Computed values

DFT (PBEsol) gives SnGeSeTe (space group No. 160) ((0001)-plane biaxial strain: -3%) a volume of 26 Å³ per atom. PET-OMat-S (machine-learned potential) gives SnSi8C (space group No. 160) a formation energy of 0.3 eV per atom. rVV10 gives InGaSSe (space group No. 12) a hole mass (harmonic mean over directions) of 0.414 m_e, a shear modulus (Hill average) of 14.59 GPa, a Young's modulus (Hill average) of 36.99 GPa and a Poisson's ratio (Hill average) of 0.268. rSCAN gives Ba2AsCl (space group R-3m) an electron effective mass of 0.47 electron masses. DFT (PBEsol) gives Y4O (space group No. 221) (remark: doubtful) a density of states within about 0.2 eV of the Fermi level of 1.094 states/eV per atom. mTASK predicts that CsK4Cl5 (space group No. 71) (remark: doubtful) has an electron effective mass of 0.92 electron masses. r2SCAN meta-GGA gives 4H-silicon carbide ((10-10)-plane biaxial strain: -1.5%) an energy relative to the unstrained cell of 8.704 meV/atom and a mean in-plane stress, positive in tension of -9.123 GPa. PET-OMAD-S (machine-learned potential) predicts that pyrite-type magnesium ditelluride has a bulk modulus of 41 GPa.